RPBE run on adsorbed SiH3 on the clean (001) surface of C54-TiSi2, adsorbed without dissociation, 0.64/nm² (remark: the thin slab distorts; the surface is metastable, as it has a lower form) finished: d_min(H_ads-Ti_surf) = 1.87 angstrom
r2SCAN+rVV10 run on SiH2 on clean TiN(100), adsorbed without dissociation, 0.86/nm² finished: d_min(H_ads-Ti_surf) = 2.05 angstrom, d_min(Si_ads-N_surf) = 1.81 angstrom, largest change in d(Si–H) from the free to the adsorbed molecule = 0.067 angstrom